First-principles data

Q: What does r2SCAN+rVV10 shifted to the HSE06 gap give for trigonal Nb3SI4Br3 in P3m1, No. 156?
A: The RI at 589 nm (polarization ⊥ c) is 2.77 and the refractive index n in the crystallographic c direction at λ = 589 nm is 2.89.

Task: estimate the r2SCAN shifted to the HSE06 gap result for K3NaMo2O8 in P-3m1.
Answer: RI at 589 nm (polarization ⊥ c) 1.79 and refractive index n in the crystallographic c direction at λ = 589 nm 1.83

Task: estimate the r2SCAN+rVV10 shifted to the HSE06 gap result for orthorhombic C8H20Cl3NPd in Immm, No. 71.
Answer: refractive index at 589 nm for light polarized along a 1.72, refractive index nb at 589 nm 1.75 and refractive index n in the crystallographic c direction at λ = 589 nm 1.57

Q: What does r2SCAN shifted to the HSE06 gap give for monoclinic MgV2Se4 in C2/m, No. 12?
A: The real part of the refractive index at 589 nm with the electric field 38° off the a axis is 2.75, the refractive index nb at 589 nm is 3.57 and the principal refractive index at 589 nm (axis inclined 14° to c) is 4.13.

Q: What does r2SCAN+rVV10 shifted to the HSE06 gap give for orthorhombic RbHgBrCl2 in Cmcm, No. 63?
A: The refractive index at 589 nm for light polarized along a is 1.93, the refractive index nb at 589 nm is 1.95 and the refractive index n in the crystallographic c direction at λ = 589 nm is 1.93.

Q: What does r2SCAN shifted to the HSE06 gap give for Li2PHSe4 in Pmn21?
A: The refractive index at 589 nm for light polarized along a is 2.30, the refractive index nb at 589 nm is 2.30 and the refractive index n in the crystallographic c direction at λ = 589 nm is 2.31.

Q: What does r2SCAN shifted to the HSE06 gap give for CsP4H7 in P1?
A: The real part of the refractive index at 589 nm with the electric field 36° off the a axis is 1.94, the refractive index at 589 nm for light polarized at 39° to b is 2.05 and the refractive index at 589 nm for light polarized at 53° to b is 2.15.

Task: estimate the r2SCAN shifted to the HSE06 gap result for ScHS in P-6m2.
Answer: RI at 589 nm (polarization ⊥ c) 3.41 and refractive index n in the crystallographic c direction at λ = 589 nm 3.26